Simulation summary

- reactant complex of the gas-phase reaction Ru(chd)(CO)2 + C6H5OH → RuH(OC6H5)(chd)(CO)2, singlet; second reactant: a molecular model of a phenolic hydroxyl; surface modeled: an oxidised carbon mask, or a resist; chd: 1,3-cyclohexadiene: ωB97X-D3(BJ) S$_{rel}$ (298 K, 1 bar, separated reactants as zero) -185.9 J/(mol K), r(Ru-C) for the shorter additional inter-reactant bond 2.54 Å, bond order (Mayer) of the shorter extra ruthenium–carbon bond joining the two reactants 0.22, length of the longer additional bond between the reactants (Ru-C) 2.74 Å, Ru–C Mayer bond order (longer extra bond linking the reactants) 0.15, sum of Hirshfeld charges on the atoms of the first reactant -0.10 e
- reactant complex of the gas-phase reaction HfCp2Cl2 + HOSiH2OSiH2OH → Hf(OSiH2OSiH2OH)CpCl2 + CpH, singlet; second reactant: a molecular model of a pair of neighbouring silanols; surface modeled: silica: ωB97X-D3(BJ) S$_{rel}$ (298 K, 1 bar, separated reactants as zero) -188.7 J/(mol K), sum of Hirshfeld charges on the atoms of the first reactant 0.16 e
- product complex for the gas-phase protonolysis reaction InF$_{3}$ + HI → InF$_{2}$I + HF, singlet state: ωB97X-D3(BJ) S$_{rel}$ (298 K, 1 bar, separated reactants as zero) -122.1 J/(mol K), internuclear distance R(F–H) of the additional bond between the two reactant fragments 1.53 Å, Mayer bond order for the additional inter-reactant F-H bond 0.16, sum of Hirshfeld charges on the atoms of the first reactant -0.10 e
- the reactant complex of the gas-phase protolysis RhCl(CO)2 + HI → RhI(CO)2 + HCl, singlet: ωB97X-D3(BJ) S$_{rel}$ (298 K, 1 bar, separated reactants as zero) -140.4 J/(mol K), sum of Hirshfeld charges on the atoms of the first reactant -0.23 e